DFT results

Formula & Space group & Case & Method & Remark & Result \\
\hline
monoclinic NaH$_2$I & P2$_1$/m, monoclinic & - & r2SCAN+D4 & - & electron effective mass m* 0.53 mₑ \\
hexagonal ZnMoN$_2$ & P6$_3$mc, hexagonal & biaxially strained by +3% in the (10$\bar{1}$0) plane & GGA-PBEsol & - & lowest optical-branch frequency at the BZ center (negative for an imaginary mode) 54.53 cm⁻¹ \\
cubic NbNiSn & F$\bar{4}$3m, cubic & - & MACE-MPA-0 (machine-learned potential) & - & lowest optical-branch frequency at the BZ center (negative for an imaginary mode) 194.8 cm⁻¹ \\
monoclinic In$_2$PbGeTe$_2$ & Cm, monoclinic & (001) in-plane biaxial strain of +3%, no out-of-plane cell relaxation & r2SCAN+rVV10 & doubtful: differences from other cells or methods may come from unequal k-meshes, smearings or other settings; without LO-TO splitting & highest optical phonon frequency at Γ 217 cm⁻¹ \\
trigonal Ca$_2$YS$_3$ & P$\bar{3}$m1, trigonal & +1.5% axial strain in the [0001] direction & HSE & - & calculated electronic band gap 0.00 eV \\
Ga3BN4 & P63mc & - & HSE & - & calculated electronic band gap 3.77 eV \\
tetragonal Bi$_2$ScInO & P4/mmm, tetragonal & - & GGA-PBEsol & - & E$_f$ -0.76 eV/atom \\
hexagonal Ti$_6$Ga$_2$P & P$\bar{6}$2m, hexagonal & - & PET-OMat-S (machine-learned potential) & - & G$_H$ 67.70 GPa; VRH Young's modulus 172.7 GPa; single-crystal elastic constant C11 217.6 GPa; single-crystal elastic constant C12 78.40 GPa; single-crystal elastic constant C13 98.24 GPa; single-crystal elastic constant C33 171.0 GPa \\
rhombohedral Ca$_2$Ni$_3$Sn & R$\bar{3}$m, rhombohedral & - & SevenNet-l3i5 (machine-learned potential) & - & volume per atom 17.9 Å³ per atom \\
monoclinic ordered Hf$_{0.5}$Zr$_{0.5}$O$_2$ & Pc, monoclinic & - & DD-r2SCANH & - & calculated electronic band gap 6.18 eV \\
cubic NbPtIr$_4$ & F$\bar{4}$3m, cubic & - & GGA-PBEsol & - & electronic DOS in a window of about ±0.2 eV centered on the Fermi energy 1.164 states/eV per atom; G$_H$ 117.1 GPa; VRH Young's modulus 311.8 GPa; single-crystal elastic constant C11 440.0 GPa; single-crystal elastic constant C12 241.0 GPa; single-crystal elastic constant C44 130.6 GPa \\
hexagonal ZrNbRuC & P6$_3$mc, hexagonal & - & r2SCAN+SOC & - & volume per atom 14.6 Å³ per atom \\